First-principles data

Formula  System  Functional  Remark  Gain in integrated IR intensity per cell, taken as that of one line of matching height [km/mol]
clean Si(001)-2×1  gain peak (mostly the Si-H stretch of SiH bonded to two Si and Sn) in the infrared difference spectrum (after less before, reacting groups only, field normal to the surface, 20 cm-1 line width) of the step SiH4(g) → SiH3* + H* (at the two atoms of one dimer (bare Si and bare Sn)), 2.4 nm² cell  r2SCAN+rVV10  not checked against measurements; this method's intensities are noisy on Si and Ge, and weak ones by twofold or more; the product may have lower forms  8.2
AlN(10-10) passivated with one NH<sub>2</sub> group on every outermost Al and one H atom on every outermost N  gain peak (mostly the antisymmetric C-H stretch of CH3 bonded to Si; the lower in wavenumber of 2 such) in the infrared difference spectrum (after less before, reacting groups only, field normal to the surface, 20 cm-1 line width) of the step N-H* + SiMe3(NMe2) → N-SiMe3* + HNMe2, 0.9 nm² surface cell  r2SCAN+rVV10  not checked against measurements; the product may have lower forms  12
amorphous SiO<sub>2</sub> slab bearing 4.1 OH per square nanometer of surface  gain peak (mostly the antisymmetric C-H stretch of CH3 bonded to C) in the infrared difference spectrum (after less before, reacting groups only, field normal to the surface, 20 cm-1 line width) of the step O-H* + Si(nPr)(OMe)3 → O-Si(nPr)(OMe)2* + MeOH, 1.5 nm² surface cell  r2SCAN+rVV10  not checked against measurements; one small patch, and a learned potential made the glass; the product may have lower forms  27
otherwise H-passivated (110) surface of Ge  gain peak (mostly the Ge-H stretch of GeH bonded to three Ge; the lower in wavenumber of 2 such) in the infrared difference spectrum (after less before, reacting groups only, field normal to the surface, 20 cm-1 line width) of the step H2S(g) → SH* + H* (at two bonded surface atoms (bare Ge and bare Ge)), 1.4 nm² surface cell  r2SCAN+rVV10  not checked against measurements; this method's intensities are noisy on Si and Ge, and weak ones by twofold or more; the product may have lower forms  11
β-Si<sub>3</sub>N<sub>4</sub>(0001) surface terminated with 6.0 NH<sub>2</sub> and 6.0 NH per nm²  gain peak (mostly the scissor of NH2 bonded to two Si) in the infrared difference spectrum (after less before, reacting groups only, field normal to the surface, 20 cm-1 line width) of the step N-MoF5* + N2H4 → N-MoF4(NHNH2)* + HF (earlier: MoF6 binds at N-H and loses F as HF; one surface proton had also moved), 1.5 nm² surface cell  r2SCAN+rVV10  not checked against measurements; the product may have lower forms  30
hydroxylated monoclinic HfO<sub>2</sub>(-111) with terminal and bridging OH densities of 2.3 and 2.3 nm⁻² respectively  gain peak (mostly the umbrella of CH3 bonded to Si) in the infrared difference spectrum (after less before, reacting groups only, field normal to the surface, 20 cm-1 line width) of the step O-H* + SiMe2(NMe2)2 → O-SiMe2(NMe2)* + HNMe2, 1.3 nm² surface cell  r2SCAN+rVV10  not checked against measurements; the product may have lower forms  32
pristine Mo(110) slab  gain peak (mostly the scissor of NH2 bonded to two Mo) in the infrared difference spectrum (after less before, reacting groups only, field normal to the surface, 20 cm-1 line width) of the step NH3 → NH2* + H* (NH3 dissociates at a bond to H), 1.1 nm² surface cell  r2SCAN+rVV10  not checked against measurements; the product may have lower forms  28
Al<sub>2</sub>O<sub>3</sub>(0001) (α phase, bare surface)  gain peak (mostly the C-H stretch of CH3 bonded to N; the highest in wavenumber of 3 such) in the infrared difference spectrum (after less before, reacting groups only, field normal to the surface, 20 cm-1 line width) of the step SiMe3(NMe2) → SiMe3* + NMe2*, 1.4 nm² surface cell  r2SCAN+rVV10  not checked against measurements; the product may have lower forms  13
4H-SiC(0001) with one Si–OH bond at every outermost Si atom  gain peak (mostly the umbrella of CH3 bonded to Si) in the infrared difference spectrum (after less before, reacting groups only, field normal to the surface, 20 cm-1 line width) of the step O-H* + SiMe3(NMe2) → O-SiMe3* + HNMe2, 1.0 nm² surface cell  r2SCAN+rVV10  not checked against measurements; an idealized termination; the product may have lower forms  30